Crystal	Symmetry	Case	Method	Remark	Result	measured
tetragonal LiYS2	I4_1/amd, tetragonal	-	DFT (PBEsol)	-	direction-averaged optical dielectric constant 6.316; n_avg (long-wavelength limit, mean over directions) 2.513; double refraction (ne − no) -0.057	-
rhombohedral CaZn3SeTe3	R3m, rhombohedral	at 4 GPa	DFT (r2SCAN)	-	direction-averaged optical dielectric constant 6.556; n_avg (long-wavelength limit, mean over directions) 2.560; double refraction (ne − no) -0.140	-
tetragonal In2SeCl4	I4/mmm, tetragonal	-	DFT (LDA)	doubtful	direction-averaged optical dielectric constant 5.479; n_avg (long-wavelength limit, mean over directions) 2.341	-
InHOS	P21/m	-	r2SCAN+D4	-	direction-averaged optical dielectric constant 4.382; n_avg (long-wavelength limit, mean over directions) 2.093	-
monoclinic BeAlSiP3	Cc, monoclinic	-	DFT (PBEsol)	-	direction-averaged optical dielectric constant 9.531; n_avg (long-wavelength limit, mean over directions) 3.087	-
rhombohedral Tl3VSe3S	R3m, rhombohedral	-	DFT (PBEsol)	-	direction-averaged optical dielectric constant 9.793; n_avg (long-wavelength limit, mean over directions) 3.129	-
cinnabar-type HgSe	-	-	DFT (PBEsol)	doubtful	direction-averaged optical dielectric constant 13.59; orientation-averaged phonon thermal conductivity at room temperature 0.514 W/(m·K); κph(300 K) perpendicular to the c axis 0.459 W/(m·K); c-axis lattice thermal conductivity at room temperature 0.625 W/(m·K); isotopically pure lattice thermal conductivity κ_pure at room temperature, averaged over x, y and z 0.517 W/(m·K); n_avg (long-wavelength limit, mean over directions) 3.686	HgSe (F-43m): thermal conductivity = 1 W/(m K) (300 K), refractive index = 3.46 (at 589 nm); HgSe (cubic, F-43m): electronic permittivity = 11
rhombohedral Ag2PtF6	R-3, rhombohedral	-	SG4	-	direction-averaged optical dielectric constant 3.313; n_avg (long-wavelength limit, mean over directions) 1.820; double refraction (ne − no) -0.162	-